Computed values

Rb3CeHo2S6 (space group C2/m); r2SCAN+rVV10 shifted to the HSE06 gap; refractive index along c* at a wavelength of 589 nm 1.99; refractive index nb at 589 nm 2.08; na(589 nm) 2.08
C12H12CoN10O2 (space group Aea2); r2SCAN+rVV10 shifted to the HSE06 gap; na(589 nm) 1.77; refractive index nb at 589 nm 1.88; refractive index n in the crystallographic c direction at λ = 589 nm 1.59
Al2S3 (space group C2/m); r2SCAN shifted to the HSE06 gap; refractive index nb at 589 nm 2.41; real part of the refractive index at 589 nm with the electric field 12° off the a axis 2.43; refractive index n for 589 nm light polarised at 25° to the c axis 2.44
ZnCrP2O7 (space group P2_1/c); r2SCAN+U shifted to the HSE06 gap; refractive index n for 589 nm light polarised at 40° to the c axis 1.67; real part of the refractive index at 589 nm with the electric field 20° off the a axis 1.70; refractive index nb at 589 nm 1.71
AuV2O6 (space group P-1); r2SCAN+U shifted to the HSE06 gap; refractive index at 589 nm in a direction 31° from the b axis 2.02; real part of the refractive index at 589 nm with the electric field 28° off the a axis 2.25; refractive index n for 589 nm light polarised at 43° to the c axis 3.14
BaMg2P2 (space group I4/mmm); r2SCAN shifted to the HSE06 gap; n(E ⊥ c) at 589 nm 3.22; refractive index n in the crystallographic c direction at λ = 589 nm 3.37
KNa2POS3 (space group Cm); r2SCAN shifted to the HSE06 gap; refractive index n for 589 nm light polarised at 8° to the c axis 1.81; refractive index nb at 589 nm 1.93; n(589 nm) nearly ⊥ bc 1.94
TlVCl3 (space group P6_3/mmc); r2SCAN+U+rVV10 shifted to the HSE06 gap; n(E ⊥ c) at 589 nm 2.03; refractive index n in the crystallographic c direction at λ = 589 nm 2.06
Cu5(NH3)4(CN)6 (space group P2_1/c); r2SCAN+rVV10 shifted to the HSE06 gap; refractive index n for 589 nm light polarised at 27° to the c axis 1.70; real part of the refractive index at 589 nm with the electric field 58° off the a axis 1.88; refractive index nb at 589 nm 2.01
C13H13Cl2NO (space group P2_1); r2SCAN+rVV10 shifted to the HSE06 gap; refractive index nb at 589 nm 1.74; refractive index n for 589 nm light polarised at 3° to the c axis 1.76; n(589 nm) nearly ⊥ bc 1.85
Rb2BrCl (space group R-3m); r2SCAN+rVV10 shifted to the HSE06 gap; n(E ⊥ c) at 589 nm 1.59; refractive index n in the crystallographic c direction at λ = 589 nm 1.60
TbHoNCl3 (space group C2/m); r2SCAN+rVV10 shifted to the HSE06 gap; real part of the refractive index at 589 nm with the electric field 25° off the a axis 2.01; refractive index nb at 589 nm 2.07; refractive index n for 589 nm light polarised at 54° to the c axis 2.08
BaCaCo2F8 (space group P-1); r2SCAN+U shifted to the HSE06 gap; refractive index at 589 nm in a direction 38° from the b axis 1.50; refractive index n for 589 nm light polarised at 33° to the c axis 1.52; real part of the refractive index at 589 nm with the electric field 36° off the a axis 1.52
BaP2S6 (space group C2/c); r2SCAN+rVV10 shifted to the HSE06 gap; n(589 nm) nearly ⊥ bc 2.38; refractive index n for 589 nm light polarised at 6° to the c axis 2.40; refractive index nb at 589 nm 2.41
BaZnGeSe4 (space group Ama2); r2SCAN+rVV10 shifted to the HSE06 gap; na(589 nm) 2.48; refractive index nb at 589 nm 2.48; refractive index n in the crystallographic c direction at λ = 589 nm 2.69
CeNiNpO6 (space group P-31c); r2SCAN+U shifted to the HSE06 gap; n(E ⊥ c) at 589 nm 2.42; refractive index n in the crystallographic c direction at λ = 589 nm 2.41
KTlOs2O8 (space group C2/m); r2SCAN shifted to the HSE06 gap; real part of the refractive index at 589 nm with the electric field 17° off the a axis 1.82; refractive index nb at 589 nm 1.91; refractive index n for 589 nm light polarised at 16° to the c axis 2.02
Sr(IO3)2·H2O (space group C2/c); r2SCAN shifted to the HSE06 gap; refractive index nb at 589 nm 1.85; real part of the refractive index at 589 nm with the electric field 23° off the a axis 1.89; refractive index n for 589 nm light polarised at 66° to the c axis 1.98
K6PaO6 (space group R-3); r2SCAN shifted to the HSE06 gap; n(E ⊥ c) at 589 nm 1.93; refractive index n in the crystallographic c direction at λ = 589 nm 3.04
KFe2O4(O2) (space group P-1); r2SCAN+U shifted to the HSE06 gap; real part of the refractive index at 589 nm with the electric field 15° off the a axis 3.20; refractive index n for 589 nm light polarised at 46° to the c axis 3.45; refractive index at 589 nm in a direction 44° from the b axis 4.50
Y6O5F8 (space group P2_1/c); r2SCAN shifted to the HSE06 gap; na(589 nm) 1.72; refractive index nb at 589 nm 1.75; refractive index n in the crystallographic c direction at λ = 589 nm 1.76
Na3PtPu3S8 (space group R-3m); r2SCAN shifted to the HSE06 gap; n(E ⊥ c) at 589 nm 3.65; refractive index n in the crystallographic c direction at λ = 589 nm 2.37
Ca2AgWO6 (space group P1); r2SCAN shifted to the HSE06 gap; real part of the refractive index at 589 nm with the electric field 35° off the a axis 1.38; refractive index at 589 nm in a direction 32° from the b axis 2.12; refractive index n for 589 nm light polarised at 33° to the c axis 2.39
Y2GeCl2 (space group P-3m1); r2SCAN+rVV10 shifted to the HSE06 gap; n(E ⊥ c) at 589 nm 2.06; refractive index n in the crystallographic c direction at λ = 589 nm 3.19
Tl2Ac2US6 (space group C2/m); r2SCAN+rVV10 shifted to the HSE06 gap; index of refraction at 589 nm almost perpendicular to the ab-plane 2.28; real part of the refractive index at 589 nm with the electric field 5° off the a axis 2.33; refractive index nb at 589 nm 2.37
CuAlGeS4 (space group I-4); r2SCAN shifted to the HSE06 gap; n(E ⊥ c) at 589 nm 2.66; refractive index n in the crystallographic c direction at λ = 589 nm 2.57
PtSnO4 (space group C2/m); r2SCAN+rVV10 shifted to the HSE06 gap; n(589 nm) for E ⊥ bc 2.08; refractive index n in the crystallographic c direction at λ = 589 nm 2.47; refractive index nb at 589 nm 2.55
BaPbHgO2I2 (space group Cm); r2SCAN shifted to the HSE06 gap+SOC; refractive index n for 589 nm light polarised at 44° to the c axis 2.34; refractive index nb at 589 nm 2.41; real part of the refractive index at 589 nm with the electric field 11° off the a axis 2.47
K2Hg(SeO3)2 (space group R-3m); r2SCAN shifted to the HSE06 gap; n(E ⊥ c) at 589 nm 1.91; refractive index n in the crystallographic c direction at λ = 589 nm 1.77
C21H14N2O3 (space group P2_1); r2SCAN+rVV10 shifted to the HSE06 gap; real part of the refractive index at 589 nm with the electric field 10° off the a axis 1.78; refractive index nb at 589 nm 1.95; index of refraction at 589 nm almost perpendicular to the ab-plane 2.08
Ga3O3(AsO4) (space group R3m); r2SCAN shifted to the HSE06 gap; n(E ⊥ c) at 589 nm 1.83; refractive index n in the crystallographic c direction at λ = 589 nm 1.81
RbPbTmBr6 (space group P312); r2SCAN+rVV10 shifted to the HSE06 gap; n(E ⊥ c) at 589 nm 1.93; refractive index n in the crystallographic c direction at λ = 589 nm 1.87